the reaction GeHBr$_3$(g) + e⁻ → GeHBr$_2$(g) + Br⁻(g) was studied in ωB97M-V//ωB97X-D3(BJ) (remark: not checked against measurements), where its 0 K thermochemical limit for the reaction equals -0.04 eV.
Within PBEsol, the band of the rock of NH2 bonded to Al (6 modes per cell) on AlN(10$\bar{1}$0) fully covered with Al–NH$_2$ and N–H groups (one adsorbate per top-layer Al or N) (0.9 nm² surface cell) (remark: not checked against measurements; rough, from few k-points) is found to have an in-plane infrared intensity I$_x$ + I$_y$ per cell of 370 km/mol.
Within r2SCAN-D4//ωB97X-D3(BJ), dissociative electron attachment to gas-phase SnCl$_3$(NiPr$_2$) yielding SnCl$_2$(NiPr$_2$)⁻ + Cl (remark: not checked against measurements) is found to have a 0 K thermochemical limit for the reaction of 0.26 eV.
The (111) ISF in gallium nitride (space group F$\bar{4}$3m, #216) was studied in LDA on r2SCAN geometries, where its fault-induced potential step ΔV (electron potential energy), crossing towards the cation face equals 0.161 eV.
Within r2SCAN, a Ga atom (bonded to 4 O; 3.52 Å from the defect) at interstitial H (charge -1; as a hydroxyl; nearest metals Zn at 2.3 Å, Zn at 2.5 Å, In at 2.6 Å, In at 2.6 Å and Ga at 3.0 Å) in amorphous InGaZnO4 (cooled at 3 K/ps) (remark: such values missed their lab check; a learned potential made the glass; it may ionize in a larger cell; metals trap two of the electrons, and in HSE06 such forms are almost never as stable as charge +1; the sign means little, as η is near 1) is found to have a ⁷¹Ga C_Q of -13.8 MHz and an EFG tensor asymmetry of 0.90.
Within r2SCAN+rVV10, HNEtMe adsorbed on TiN(111), with a full layer of NH in the places of the next N (coverage 1.08 per nm², intact) (remark: not checked against measurements; an idealized termination) is found to have an adsorption energy (negative if bound) of -0.48 eV.
Within ωB97M-V//ωB97X-D3(BJ), the gas-phase dissociative electron attachment e⁻ + HNsBu2 → CH3CH2CH(CH3)NH + CH3CHCH2CH3⁻ (parent molecule: di-sec-butylamine) (remark: not checked against measurements) is found to have a 0 K thermochemical limit for the reaction of 3.61 eV.
The reaction [C4H9S]* + HfCl4 → Cl* + [C4H9S]HfCl3 at a full inhibitor layer of butanethiol (bound by BuSH → C4H9S* + ½ H2; 6.1 per nm²), less one molecule per cell, on pristine Cu(111) (surface cell area 1.48 nm²) was studied in optB88-vdW//r2SCAN+rVV10 (remark: not checked against measurements; the separated products may be too high), where its net reaction energy with reactants and products at infinite separation equals 0.85 eV.
Within RPBE//rev-vdW-DF2, the elementary step BNB* + * → BN* + B* on Mo(110) (remark: not checked against measurements) is found to have a ΔE of reaction with adsorbates at infinite separation of 0.09 eV.
the first TS of the aqueous Si(OSiH$_3$)$_3$-OSiH$_3$ + H$_3$PO$_4$ reaction (Si-O bond breaking, cluster model of SiO$_2$) (3 further explicit waters, etchant at 1 mol/L, associative path; at this point: Si-O forms) was studied in B3LYP-D4/C-PCM, where its Si(central)–O(leaving) bond length equals 1.659 Å, its unsigned wavenumber of the imaginary mode equals 91 cm-1, its Si-O distance (forming bond) equals 2.139 Å and its bond angle between the attacking and departing groups equals 83 °.
monoclinic (P21/c) HfO2 with Ti on 12.5% of the cation sites (clamped to the polar phase's (001) plane at 0% biaxial strain, in its own lowest orientation, one quasi-random Hf28Ti4O64 cell) was studied in PBEsol (remark: not checked against measurements), where its average low-frequency dielectric constant at constant strain equals 20.7, its clamped out-of-plane static dielectric constant with the long axis normal to the film and the 2-fold axis in-plane equals 16.6, its mean optical dielectric constant equals 5.27, its smallest principal value of ε$_r$^S (static) equals 16.1, its median principal value of the static relative permittivity tensor, constant strain equals 22.6 and its largest principal static ε$_r$ at constant strain equals 23.5.
H2S adsorbed on hydroxylated wurtzite ZnO(10-10), with 3.0 terminal OH, 3.0 bridging OH and 3.0 H2O per nm² (coverage 0.75 per nm², intact) was studied in rev-vdW-DF2//r2SCAN+rVV10 (remark: not checked against measurements; at best metastable, as a reacted form is lower in r2SCAN+rVV10), where its adsorption energy (negative if bound) equals -0.32 eV.
Within optB88-vdW//rev-vdW-DF2, the cleavage of surface-bound acetylacetonate into adsorbed CH$_3$C(O)CHC(CH$_2$)O and one hydrogen adatom on the (111) face of Pt (acac: acetylacetonate) (remark: the same calculation in rev-vdW-DF2 missed its lab check) is found to have a forward barrier E$_a$,fwd, referenced to the adsorbed reactant of 0.82 eV.
Within HSE06 on r2SCAN geometries, an O atom (bonded to 1 Ga and 2 Zn; 2.77 Å from the defect) at interstitial H (charge -1; as H on metal; nearest metals Zn at 1.6 Å, Zn at 1.7 Å, Zn at 2.9 Å, Ga at 3.0 Å and Zn at 3.2 Å) in amorphous Ga-Zn oxide (Ga:Zn = 1:2) (remark: such values missed their lab check; a learned potential made the glass; usually not the lowest form at this charge) is found to have a ¹⁷O quadrupole coupling constant (C_Q) of -2.67 MHz.
Sn on Te's site in trigonal Te (space group P3121) was studied in r2SCAN+rVV10 with HSE06 band edges (remark: a further charge may be stable; this method missed its lab check), where its most positive stable charge state equals 0.00 e and its lowest value of q among the stable charge states equals -2 e.
planar-constrained hexagonal h-AlN with 12.5% of the cations replaced by Sc (unstressed, disorder represented by a single Al$_{42}$Sc$_6$N$_{48}$ quasirandom cell) was studied in r2SCAN+rVV10, where its lattice constant a equals 3.344 Å and its c-axis lattice constant equals 4.184 Å.